Calculated properties

Crystal	Symmetry	System	Functional	Remark	Result
tetragonal phase of ZrO<sub>2</sub> (space group P42/nmc) with Al substituting 12.5% of cation sites, charge-compensating vacancies on 3.12% of O sites, and the dopants grouped together on neighbouring sites	-	stress-free, Zr28Al4O62 cell	r2SCAN+rVV10	-	effective coordination number of Al 4.7; mean bond length around Al 1.849 Å; effective coordination number of Zr 6.5; mean bond length around Zr 2.142 Å; effective coordination number of O 3.1; mean bond length around O 2.090 Å
low-density a-InGaZnO<sub>4</sub> model with ρ = 5.53 g·cm⁻³	-	In atom (bonded to 6 O; 3.89 Å from the defect) at an O vacancy with one H 2.7 Å away (charge -1; as H on metal; the missing O was bonded to 2 In and 1 Zn; the metals nearest to the vacant site are Zn at 1.7 Å, In at 1.7 Å, In at 2.3 Å, Zn at 3.2 Å and In at 3.3 Å)	DFT (r2SCAN)	not checked against measurements; a learned potential made the glass; metals trap two of the electrons, and in HSE06 such forms are almost never as stable as charge +1; without the cell's charged background, about 0.2 eV higher per unit of positive charge; with the core hole its sign may differ	In 1s binding energy shift in the initial-state approximation, relative to the In mean in the pristine film -0.45 eV; In 1s BE shift (initial state only, same atom, defective minus pristine) -0.05 eV
pristine (10-10) face of GaN	-	ordered monolayer of the phosphonic acid C11H26NO3P (R-PO(OH)2 → RPO3H* + H*, R = 11-aminoundecyl, H* on a surface anion), 4.06 molecules per nm², 2 per cell	rev-vdW-DF2	this kind of calculation missed its lab check; such tilts were far too large; protons moved, so the layer isn't quite the equation's product	average angle between the molecular tails and the surface normal 43.5 °
Al substituting for Co at the coincidence interface of B20 CoSi(001) with N-terminated TiN(111)	-	one solute atom per 1.15 nm², matched at 6:15 surface cells, rotated by 0°, TiN strained by 1.5% and -2.4%	DFT (PBEsol)	the same calculation in r2SCAN missed its lab check; an idealized interface, with no sites tried inside the TiN; the interface was relaxed in a higher electronic state	change in ideal work of separation per segregant atom, Rice-Wang thermodynamic model, segregant on the TiN fracture surface (negative if embrittling) -1.27 eV
H<sub>2</sub> on Si-terminated tetragonal WSi<sub>2</sub>(112) in the presence of preadsorbed chlorine (9.6 × 10¹⁴ atoms/cm²)	-	1.24 nm² cell	rev-vdW-DF2	a stray imaginary mode, so a lower structure may lie near; the surface itself rearranges; the layer rearranges into a lower form than its reference; the search may have missed a lower arrangement of the layer; may include a further rebuilding of the surface	r(H–H) within the adsorbate 0.75 Å
gaseous GeCl4	-	name: germanium tetrachloride	binary-encounter-Bethe (BEB) theory on G0W0 levels//ωB97X-D3(BJ)	not checked against measurements	total ionisation cross section σ<sub>ion</sub> for 200 eV electrons 11.6 Å²; total ionisation cross section σ<sub>ion</sub> for 500 eV electrons 6.61 Å²; total ionisation cross section σ<sub>ion</sub> for 1000 eV electrons 3.95 Å²
VAl<sub>3</sub> (vanadium trialuminide)	I4/mmm, no. 139	(1 0 1) face, D022 structure, 17.0 Å slab, with a stepped cut in a cell of 4.89 × 7.21 Å at 74°, for the outermost Al atom	DFT (r2SCAN)	r2SCAN probably overstates the clean faces' magnetism	partial charge from Bader analysis -0.21 e; shortest aluminum-vanadium distance 2.642 Å; atomic moment μ<sub>at</sub> 0.03 Bohr magnetons
Si impurity in a Σ7 [-111](321) symmetric tilt boundary of BCC W	-	substituting for W, 1.06 solute atoms per nm²	PBEsol + Landauer transport	the same calculation in r2SCAN missed its lab check on pure metals' clean boundaries; may not be converged	solute contribution to the specific grain boundary resistance 0.16 fΩ m²; specific resistance 1.26 fΩ m²; electron reflection coefficient R (mean) 53.5 %; Landauer G/A 0.4248 ×10¹⁵ S/m²
H<sub>3</sub>PO<sub>4</sub>-assisted Si-Ge hydrolysis step in aqueous etching of SiGe (modeled by the SiH(GeH<sub>3</sub>)(OH)-GeH<sub>3</sub> cluster)	-	3 further explicit waters, etchant at 1 mol/L, direct path with no adduct	ωB97M-V/SMD//B3LYP-D4	this method missed its lab check; the change with temperature is unreliable; ωB97M-V's barriers for Ge and SiGe are far above those from measured etch rates	Gibbs free energy barrier at 80 °C (largest rise from the reactants or any preceding minimum) 109.1 kJ/mol; log10(k<sub>Eyring</sub>/s⁻¹) per bond at 80 °C with 1 mol/L etchant -3.3; Gibbs free energy barrier at 160 °C (largest rise from the reactants or any preceding minimum) 126.6 kJ/mol; log10(k<sub>Eyring</sub>/s⁻¹) per bond at 160 °C with 1 mol/L etchant -2.3
monoclinic ZrO2	P21/c	Ge on Zr's site next to La on Zr's site, charge 0, spin 1/2, about C1 symmetry	hybrid DFT (HSE06)	a lower, rearranged state exists	sum of Ge atomic spin populations 0.00 electrons; sum of La atomic spin populations 0.01 electrons; sum of O atomic spin populations 1.03 electrons; sum of Zr atomic spin populations -0.03 electrons
amorphous In-Zn oxide (In:Zn = 1:3)	-	Zn atom (bonded to 4 O; 3.32 Å from the defect) at interstitial H (charge +1; as a hydroxyl; nearest metals Zn at 2.4 Å, Zn at 2.5 Å, Zn at 2.7 Å, In at 2.8 Å and Zn at 3.0 Å)	DFT (r2SCAN)	such values missed their lab check; a learned potential made the glass	⁶⁷Zn quadrupole coupling C_Q (eQV_zz/h) -11.7 MHz; η (EFG) 0.84
amorphous mixed oxide of indium, gallium and zinc in the atomic proportions 3:1:1	-	O atom (bonded to 4 In; 3.77 Å from the defect) at an O vacancy holding one H (charge -1; as H on metal; the missing O was bonded to 3 In and 1 Ga; nearest metals Ga at 1.6 Å, In at 1.8 Å, In at 2.3 Å, In at 2.7 Å and In at 3.4 Å)	DFT (r2SCAN)	such values missed their lab check; a learned potential made the glass; metals trap two of the electrons, and in HSE06 such forms are almost never as stable as charge +1	C_Q (e²qQ/h) of ¹⁷O 5.30 MHz; η (EFG) 0.28
chd adsorbed on Mo(110) precovered with 5.3 I per nm²	-	1.12 nm² cell, chd: 1,3-cyclohexadiene	rev-vdW-DF2	the layer rearranges into a higher form than its reference, and a lower one may exist	total net Bader charge summed over the adsorbate atoms -1.06 e; adsorption-induced work function change -0.15 eV; upper end of the adsorbate's harmonic vibrational spectrum 3030 1/cm
(0001)-oriented AlN with three-quarters of a monolayer of fluorine atoms, referenced to the topmost aluminum layer	-	Cl atom (bonded to H, and to Al of the surface; donating an H bond to F) of intact adsorbed HCl, coverage 1.00 per nm²	PBEsol ΔSCF on r2SCAN+rVV10 geometries	not checked against measurements; the slab has an unscreened polarization field; at best metastable, as a reacted form is lower; a bond of the surface opens	Cl 2p3/2 BE shift (reference: Cl attached to H in HCl vapor) -0.80 eV
parallel bilayer ZnI<sub>2</sub> (CdI<sub>2</sub> prototype) in the eclipsed AA stacking AbC AbC	-	sites lettered from the bottom, anions in capitals	r2SCAN+rVV10	not checked against measurements	valence band maximum at 0.22 of the way from Γ to M relative to the upper vacuum level -6.340 eV; projected weight of the highest-energy valence band state on layer 1 from the bottom 50 %; projected weight of the highest-energy valence band state on layer 2 from the bottom 50 %; CBM energy at the M point referenced to the top-surface vacuum level -3.997 eV; share of the CBM partial charge density in layer 1 from the bottom 50 %; share of the CBM partial charge density in layer 2 from the bottom 50 %
the aqueous reaction Si(OH)(NH2)2(N(SiH3)2) + H2O2 → Si(OH)(NH2)2(OOH) + SiH3(NHSiH3)	-	undissociated molecules at 1 mol/L in pure water, no explicit solvent	PBE0-D3(BJ)/SMD//B3LYP-D4	checked against only a few measurements	ΔG<sub>rxn</sub> at 25 °C -17.1 kJ/mol
one adsorbed Os atom on an Rh(110) substrate	-	-	DFT (PBEsol)	the same calculation in r2SCAN+rVV10 missed its lab check on barriers; functionals disagree on its spin	adatom migration barrier for hopping in the most favorable direction 0.694 eV; activation energy for adatom hopping in the second easiest direction 2.205 eV; energy barrier for the exchange mechanism with a surface atom 0.659 eV
α-aluminum oxide	-	Ca-Ga pair (Ca<sub>Al</sub>–Ga<sub>Al</sub>), charge 0, spin 1/2, about C1 symmetry, nucleus: O with 3 Al at 1.87 to 2.00 Å, with the most spin	PBEsol on HSE06 geometries	-	¹⁷O isotropic hyperfine coupling constant -30.7 MHz; uniaxial hyperfine constant b of the oxygen-17 nucleus (A∥ = a + 2b) -68.3 MHz; nuclear quadrupole coupling constant of ¹⁷O -6.34 MHz; net spin within the atom's Voronoi cell 0.427 electrons
monoclinic HfO2(001) on amorphous SiO2	-	O atom (bonded to 2 Si at 1.62 to 1.65 Å with an angle of 132°; 2.6 Å from the defect's centre; 6.3 Å into the amorphous SiO2 from the interface) at an O vacancy (charge 0; 4.9 Å into the amorphous SiO2 from the interface) in a stack	r2SCAN ΔSCF on HSE06 geometries	atoms' shifts narrowly missed their lab check; one small model of the interface; includes this model's interface dipole	O 1s CLS vs. the average BE in the defect-free m-HfO<sub>2</sub> interior 1.63 eV
the aqueous cleavage of the Sc-O bond of ScF2(H2O)-OSc(OH)2(H2O) (a cluster model of Sc2O3) by H3PO4	-	3 further explicit waters, etchant at 1 mol/L, a path on which the metal first binds the new group	ωB97M-V/C-PCM//B3LYP-D4	this method missed its lab check; includes the metal's uptake of water; the metal may hold too few waters; forms with a further bridge, which can be much lower, were left out	complexation free energy at 25 °C (reactant complex minus separated reactants) -123.6 kJ/mol; ΔG of TS1 for Sc-O bond formation at 25 °C with respect to the separate reactants -125.9 kJ/mol; G<sub>rel</sub> of the 1st intermediate (intact bond, new metal-bound group other than H2O, T = 25 °C, referenced to separated reactants) -184.7 kJ/mol; G<sub>rel</sub> of intermediate 2 after coordination of a new non-water ligand to the metal and before bond cleavage (25 °C, reference: separated reactants) -139.6 kJ/mol; Gibbs energy ΔG of the Sc–O bond-breaking transition state TS3 at 25 °C referenced to infinitely separated reactants -137.1 kJ/mol; Gibbs free energy change from the separated reactants to the product complex at 25 °C -137.6 kJ/mol
hexagonal lanthana	P-3m1, no. 164	Zr-vacancy pair (Zr<sub>La</sub>–V<sub>O</sub>), charge 0, spin 1/2, on the O site with 4 La at a mean 2.39 Å, about Cs symmetry, nucleus: La with 7 O at 2.37 to 2.77 Å, 5.04 Å from the atom with the most spin	PBEsol on HSE06 geometries	hardly checked against measurements for such a metal; this charge is never the stable one; the orbital term is left out, and may be large; the isotropic part lacks core polarization	¹³⁹La isotropic hyperfine coupling constant -3.09 MHz; ¹³⁹La dipolar hyperfine term A<sub>dip</sub> (A∥ = A<sub>iso</sub> + 2A_dip) 2.31 MHz
Rh_i in amorphous Nb<sub>2</sub>O<sub>5</sub>	-	charge +3, Fermi level at mid-gap, mean over cells' lowest sites	r2SCAN+rVV10 on r2SCAN geometries	not checked against measurements; a learned potential made the glass	E<sub>sol</sub> (ref. bulk Rh) -0.45 eV; solution energy with a gas-phase Rh atom as reference -6.24 eV
wurtzite-phase AlN (0001) layer between two grounded Ti-terminated TiN (111) contacts	-	8 cation planes thick, rock-salt TiN strained to fit the film, abrupt single-domain model, with 1 N added for each outermost cation at its top interface, polarized toward the top interface, at the interface that the polarization points away from	r2SCAN+rVV10	not checked against measurements	areal density of N(film)–Ti(electrode) contacts 12.0 per nm²; minimum distance between N in the film and Ti in the electrode 2.03 Å; interatomic distance averaged over N(film)···Ti(electrode) contacts 2.03 Å; areal density of Al(film)–Ti(electrode) contacts 36.0 per nm²; minimum distance between Al in the film and Ti in the electrode 3.18 Å; interatomic distance averaged over Al(film)···Ti(electrode) contacts 3.18 Å
C (carbon)	Fd-3m, no. 227	O-S pair (O<sub>C</sub>–S<sub>C</sub>), charge +1, spin 1/2, about Cs symmetry, nucleus: C with 4 C at 1.53 to 1.55 Å, 2.33 Å from the atom with the most spin, mean of 2 alike	PBEsol on HSE06 geometries	-	isotropic HFCC for ¹³C 40.7 MHz; ¹³C anisotropic hyperfine parameter b (A∥ = a + 2b) 4.55 MHz; net spin within the atom's Voronoi cell 0.041 electrons